## HgInGaSe4 (space group I-4)
r²SCAN + spin-orbit coupling results
valence-band Δ_SO: 0.36 eV
spin-orbit-induced spin splitting in the valence band: 0.00 meV
energy separation of the spin-split conduction bands: 0.00 meV

## cubic K2SnBr6 (space group Fm-3m)
r²SCAN + spin-orbit coupling results
valence-band Δ_SO: 0.32 eV
spin-orbit-induced spin splitting in the valence band: 0.00 meV
coefficient α of the SOC-induced valence-band spin splitting: 0.00 eV Å
energy separation of the spin-split conduction bands: 0.00 meV
linear spin-splitting coefficient of the conduction band: 0.00 eV Å

## La6MgGe2S14 (space group P3)
r²SCAN + spin-orbit coupling results
valence-band Δ_SO: 0.14 eV
spin-orbit-induced spin splitting in the valence band: 0.00 meV
energy separation of the spin-split conduction bands: 2 meV

## Ba3Lu2Zn5O11 (space group F-43m)
r²SCAN + spin-orbit coupling results
valence-band Δ_SO: 0.11 eV
spin-orbit-induced spin splitting in the valence band: 0.00 meV
energy separation of the spin-split conduction bands: 0.00 meV

## K2SrSnTe4 (space group I-42m)
r²SCAN + spin-orbit coupling results
valence-band Δ_SO: 0.46 eV
spin-orbit-induced spin splitting in the valence band: 18 meV
coefficient α of the SOC-induced valence-band spin splitting: 0.30 eV Å
energy separation of the spin-split conduction bands: 0.00 meV

## kesterite Ag₂Se₄SiZn
r²SCAN + spin-orbit coupling results
valence-band Δ_SO: 0.21 eV
spin-orbit-induced spin splitting in the valence band: 44 meV
coefficient α of the SOC-induced valence-band spin splitting: 0.38 eV Å
energy separation of the spin-split conduction bands: 0.00 meV

## Ag₂GaInSe₂Te₂ (space group #5)
r²SCAN + spin-orbit coupling results
valence-band Δ_SO: 0.46 eV
spin-orbit-induced spin splitting in the valence band: 17 meV
coefficient α of the SOC-induced valence-band spin splitting: 0.44 eV Å
energy separation of the spin-split conduction bands: 0.00 meV
linear spin-splitting coefficient of the conduction band: 0.18 eV Å

## As₃Be₃Sc (space group #148)
r²SCAN + spin-orbit coupling results
valence-band Δ_SO: 0.34 eV
spin-orbit-induced spin splitting in the valence band: 0.00 meV
coefficient α of the SOC-induced valence-band spin splitting: 0.00 eV Å
energy separation of the spin-split conduction bands: 0.00 meV
linear spin-splitting coefficient of the conduction band: 0.00 eV Å

## S₃SeZn₄ (space group #215)
r²SCAN + spin-orbit coupling results
valence-band Δ_SO: 0.15 eV
spin-orbit-induced spin splitting in the valence band: 0.00 meV
energy separation of the spin-split conduction bands: 0.00 meV

## Ag₂I₄LiNa (space group #82)
r²SCAN + spin-orbit coupling results
valence-band Δ_SO: 0.62 eV
spin-orbit-induced spin splitting in the valence band: 0.00 meV
energy separation of the spin-split conduction bands: 0.00 meV

## Ca₃N₆ThZr₂ (space group #12)
r²SCAN + spin-orbit coupling results
valence-band Δ_SO: 0.14 eV
spin-orbit-induced spin splitting in the valence band: 0.00 meV
coefficient α of the SOC-induced valence-band spin splitting: 0.00 eV Å
energy separation of the spin-split conduction bands: 0.00 meV
linear spin-splitting coefficient of the conduction band: 0.00 eV Å

## CdLu₂Se₄ (space group #227)
r²SCAN + spin-orbit coupling results
valence-band Δ_SO: 0.43 eV
spin-orbit-induced spin splitting in the valence band: 0.00 meV
coefficient α of the SOC-induced valence-band spin splitting: 0.00 eV Å
energy separation of the spin-split conduction bands: 0.00 meV
linear spin-splitting coefficient of the conduction band: 0.00 eV Å

## Mg₈SiSn₃ (space group #221)
r²SCAN + spin-orbit coupling results
valence-band Δ_SO: 0.39 eV
spin-orbit-induced spin splitting in the valence band: 0.00 meV
coefficient α of the SOC-induced valence-band spin splitting: 0.00 eV Å
energy separation of the spin-split conduction bands: 0.00 meV
linear spin-splitting coefficient of the conduction band: 0.00 eV Å

## LiAgAl2Te4 (space group I-4)
r²SCAN + spin-orbit coupling results
valence-band Δ_SO: 0.68 eV
spin-orbit-induced spin splitting in the valence band: 6 meV
coefficient α of the SOC-induced valence-band spin splitting: 0.23 eV Å
energy separation of the spin-split conduction bands: 0.00 meV

## In₄S₄Sn (space group #205)
r²SCAN + spin-orbit coupling results
valence-band Δ_SO: 0.18 eV
spin-orbit-induced spin splitting in the valence band: 0.00 meV
coefficient α of the SOC-induced valence-band spin splitting: 0.00 eV Å
energy separation of the spin-split conduction bands: 0.00 meV
linear spin-splitting coefficient of the conduction band: 0.00 eV Å

## HPd₂Rb (space group #227)
r²SCAN + spin-orbit coupling results
valence-band Δ_SO: 0.10 eV
spin-orbit-induced spin splitting in the valence band: 0.00 meV
coefficient α of the SOC-induced valence-band spin splitting: 0.00 eV Å
energy separation of the spin-split conduction bands: 0.00 meV
linear spin-splitting coefficient of the conduction band: 0.00 eV Å